First-principles data

NiSi2(111)/α-quartz SiO2(0001) coincidence interface with Si and O terminations respectively, C on a Si site, area per solute 0.88 nm², supercell with 7:4 surface cells, rotation angle 19.1°, in-plane strains in SiO2 of 2.4% and 2.4% by DFT (r2SCAN) (remark: this method missed its lab check; an idealized interface, with no sites tried inside the SiO2; the partner has distorted; may depend strongly on the coverage; the conductor would break within itself first; the bare oxygen-rich face may have a lower form) → ΔW_sep per solute atom (Rice-Wang), solute on the NiSi2 fracture surface, negative for embrittlement -0.44 eV, change in work of separation per unit area, solute on the NiSi2 fracture surface -0.08 J/m^2
niobium at the coincidence-lattice interface of rhodium (111) with the (0001) face of β-phase Si3N4, area per solute 1.56 nm², supercell with 25:3 surface cells, rotation angle 30°, in-plane strains in Si3N4 of 2% and 2% by DFT (r2SCAN) (remark: this method missed its lab check; an idealized interface, with no sites tried inside the Si3N4; the host has moments that may be an artifact; the fracture surfaces are metastable) → Δ(2γ_int) per solute atom in the Rice-Wang model, solute on the Rh fracture surface (negative = embrittling) 0.08 eV, change in work of separation per unit area (solute on the Rh fracture surface) 0.01 J/m^2
S at the W(001)/TiN(001) coincidence interface, area per solute 0.80 nm², supercell with 8:9 surface cells, rotation angle 45°, in-plane strains in TiN of -0.2% and -0.2% by DFT (r2SCAN) (remark: this method missed its lab check; an idealized interface, with no sites tried inside the TiN) → ΔW_sep per solute atom (Rice-Wang), solute on the TiN fracture surface, negative for embrittlement 0.27 eV, change in work of separation per unit area, solute on the TiN fracture surface 0.05 J/m^2
interstitial B at the coincidence interface of Si-terminated CoSi2(111) with Ta-terminated WC-type TaN(0001), one solute atom per 0.86 nm², matched at 7:12 surface cells, rotated by 10.9°, TaN strained by -2.2% and -2.2% by DFT (r2SCAN) (remark: this method missed its lab check; an idealized interface, with no sites tried inside the TaN; it's nearly two separate defects in one place; on the faces it's nearly two separate defects; the conductor would break within itself first) → ΔW_sep per solute atom (Rice-Wang), solute on the CoSi2 fracture surface, negative for embrittlement 0.29 eV, change in work of separation per unit area, solute on the CoSi2 fracture surface 0.05 J/m^2
Br solute atom at the Σ9 (114) symmetric tilt grain boundary about the [1-10] axis in body-centred cubic Mo, 0.84 nm² per solute atom by RPBE (remark: only its sign in r2SCAN was checked against measurements) → effect of solute on work of separation, per solute atom, Rice-Wang (positive = cohesion-enhancing, negative = embrittling), ground-state solute site on either fracture surface -4.70 eV
C11b WSi2 with Mg substituted on W sites at the (112)[1-10] symmetric tilt grain boundary, 0.82 nm² per solute atom by DFT-PBEsol (remark: not checked against measurements) → effect of solute on work of separation, per solute atom, Rice-Wang (positive = cohesion-enhancing, negative = embrittling), ground-state solute site on either fracture surface -1.61 eV
Sn at the Ir(111)‖3C-SiC(111) coincidence interface, SiC being Si-terminated, area per solute 0.77 nm², supercell with 4:3 surface cells, rotation angle 30°, in-plane strains in SiC of 1.9% and 1.9% by DFT (r2SCAN) (remark: this method missed its lab check; an idealized interface, with no sites tried inside the SiC; the conductor would break within itself first) → Δ(2γ_int) per solute atom in the Rice-Wang model, solute on the Ir fracture surface (negative = embrittling) -1.31 eV, change in work of separation per unit area (solute on the Ir fracture surface) -0.27 J/m^2
Mn replacing Si at the coincidence heterointerface of the tetragonal polymorph of MoSi2, (110) face, and the N-terminated (111) face of TiN, area per solute 0.71 nm², supercell with 4:9 surface cells, rotation angle 0.1°, in-plane strains in TiN of 0.9% and 0.6% by DFT (r2SCAN) (remark: this method missed its lab check; an idealized interface, with no sites tried inside the TiN; the host has moments that may be an artifact; the fracture surfaces are metastable) → ΔW_sep per solute atom (Rice-Wang), solute on the MoSi2 fracture surface, negative for embrittlement 0.10 eV, change in work of separation per unit area, solute on the MoSi2 fracture surface 0.02 J/m^2